Computed values

orthorhombic Ca1 Cu10 Mg1 (space group Pmmm)
functional: r²SCAN
remark: metallic, and in good metals electrons carry most of the heat
bulk over shear modulus: 2.33
longitudinal sound speed: 5.05 km/s
transverse sound speed: 2.64 km/s
mean sound speed: 2.95 km/s
Debye temperature: 363 K
minimum lattice thermal conductivity: 0.98 W/(m K)

hexagonal Mg1 Sc1 Zn1 (space group P-62m)
functional: r²SCAN
remark: metallic, and in good metals electrons carry most of the heat
bulk over shear modulus: 1.80
longitudinal sound speed: 5.49 km/s
transverse sound speed: 3.10 km/s
mean sound speed: 3.45 km/s
Debye temperature: 380 K
minimum lattice thermal conductivity: 0.89 W/(m K)

orthorhombic Pd1 Zn3 (space group Pmmn)
functional: r²SCAN
remark: metallic, and in good metals electrons carry most of the heat
bulk over shear modulus: 3.01
longitudinal sound speed: 4.55 km/s
transverse sound speed: 2.18 km/s
mean sound speed: 2.46 km/s
Debye temperature: 304 K
minimum lattice thermal conductivity: 0.86 W/(m K)

α-ZnC2O4·2H2O
functional: r2SCAN+rVV10
bulk over shear modulus: 2.10
longitudinal sound speed: 4.65 km/s
transverse sound speed: 2.51 km/s
mean sound speed: 2.80 km/s
Debye temperature: 403 K
minimum lattice thermal conductivity: 1.3 W/(m K)

tetragonal Al5 Cu1 W2 (space group P4/mmm)
functional: r²SCAN
remark: metallic, and in good metals electrons carry most of the heat
bulk over shear modulus: 1.43
longitudinal sound speed: 6.33 km/s
transverse sound speed: 3.80 km/s
mean sound speed: 4.21 km/s
Debye temperature: 514 K
minimum lattice thermal conductivity: 1.3 W/(m K)

orthorhombic N2 O1 Ti1 Zn2 (space group Cmc21)
functional: r²SCAN
bulk over shear modulus: 2.58
longitudinal sound speed: 6.26 km/s
transverse sound speed: 3.16 km/s
mean sound speed: 3.55 km/s
Debye temperature: 460 K
minimum lattice thermal conductivity: 1.3 W/(m K)

rhombohedral Ir1 Na6 O6 (space group R-3)
functional: r²SCAN
bulk over shear modulus: 1.41
longitudinal sound speed: 4.71 km/s
transverse sound speed: 2.84 km/s
mean sound speed: 3.14 km/s
Debye temperature: 401 K
minimum lattice thermal conductivity: 1.1 W/(m K)

YSc3Zr2N6 (space group C2/m)
functional: r²SCAN
remark: metallic, and in good metals electrons carry most of the heat
bulk over shear modulus: 1.34
longitudinal sound speed: 8.82 km/s
transverse sound speed: 5.39 km/s
mean sound speed: 5.96 km/s
Debye temperature: 772 K
minimum lattice thermal conductivity: 2.1 W/(m K)